- unsupported 8-cation-layer HfO2 (100) slab cleaved from the tetragonal P42/nmc phase, uncapped and unpassivated, modeled in a 1×2 cell, hkl referred to a 3.6 × 3.6 × 5.2 Å unit cell: r²SCAN+rVV10 (remark: not checked against measurements; it may have no barrier to the lower form; only metastable) average bond length of 2-fold coordinated O at the surface with the higher vacuum level 2.05 Å, mean QTAIM charge of O coordinated by 2 cations at the surface with the higher vacuum level -1.27 e, average bond length of 3-fold coordinated O at the surface with the higher vacuum level 2.15 Å, mean QTAIM charge of O coordinated by 3 cations at the surface with the higher vacuum level -1.31 e
- substitutional Ga at the Ru site 1.3 Å below the Al-terminated RuAl(100) surface: rev-vdW-DF2 (remark: this method missed its lab check on pure metals) E_subst for Ga replacing Ru, with μ(Ga) = E(GaH3, gas) − (3/2)E(H2, gas) and μ(Ru) = E(solid Ru) per atom -0.18 eV, seg. energy (ref. like site at depth 4.3 Å, negative favors this site) 0.88 eV
- amorphous In-Ga-Zn-O (In:Ga:Zn = 2:1:2), O atom (bonded to 2 In and 2 Zn; 2.79 Å from the defect) at interstitial H (charge +1; as a hydroxyl; nearest metals Zn at 2.5 Å, Zn at 2.6 Å, In at 2.8 Å, Zn at 2.9 Å and Zn at 3.0 Å): r2SCAN (remark: not checked against measurements; a learned potential made the glass; without the cell's charged background, about 0.2 eV higher per unit of positive charge; with the core hole its sign may differ) initial-state chemical shift of the O 1s binding energy from its mean in the defect-free film 0.35 eV, O 1s binding energy shift without final-state effects, relative to the same atom in the absence of the defect 0.05 eV
- a-Al2O3 slab with 7.2 surface OH per nm², reaction Mo(CO)6 → Mo(CO)5* + CO at a full inhibitor layer of pivalic acid (bound by tBuCOOH + OH* → C5H9O2* + H2O; 3.6 per nm²), A = 1.11 nm², P = 10 Pa: transition-state theory on HSE06-D3(BJ)//r²SCAN+rVV10 (remark: not checked against measurements; from a constrained structure, not a true saddle; one patch of a glass that a learned potential made; the slab has a lower form; with estimated vibrations) log10 of the forward rate constant from the adsorbed state (s⁻¹) at 250 °C -47.8
- amorphous In-Ga-Zn-O (In:Ga:Zn = 1:1:2), O atom (neighbours Zn at 1.96 Å (which has 4 O), In at 2.17 Å (4 O), In at 2.18 Å (6 O), In at 2.22 Å (5 O); 2.86 Å from the defect) at an O vacancy holding one H (charge +1; as H on metal; the missing O was bonded to 2 In and 2 Zn; nearest metals Zn at 1.9 Å, In at 2.1 Å, In at 2.5 Å, Zn at 3.0 Å and Ga at 3.4 Å): HSE06 on r²SCAN geometries (remark: such values missed their lab check; a learned potential made the glass) C_Q(¹⁷O) 1.82 MHz, electric field gradient asymmetry parameter 0.78
- the reaction Al(CH3CH(CH2)CH3)2(dmap)* → Al(CH3CH(CH2)CH3)2* + dmap* on Al-terminated θ-CuAl2(001), dmap: 1-dimethylamino-2-propoxide: RPBE//rev-vdW-DF2 (remark: this method puts whole depositions too far uphill) ΔE_r (each adsorbed species calculated separately) -0.22 eV
- In-for-Mo substitution in a freestanding 2H-phase MoS2 monolayer: r²SCAN+rVV10+SOC (remark: such values missed their lab check) (+/0) CTL above the VBM -0.05 eV, (+/0) CTL below the CBM 1.78 eV, ε(+1/0) vs. vacuum -6.18 eV
- a-SiO2 slab with 4.1 surface OH per nm², bis(ethylcyclopentadienyl)ruthenium adsorbed on a full inhibitor layer of bis(dimethylamino)dimethylsilane (bound by SiMe2(NMe2)2 + H* → SiC4H12N* + C2H7N; 2.1 per nm²), less one molecule per cell,, surface cell area 1.45 nm²: optB88-vdW//r²SCAN+rVV10 (remark: not checked against measurements; one patch of a glass that a learned potential made; the reference layer relaxed to a lower form; the slab has a lower form) molecular adsorption energy (negative if bound) -1.30 eV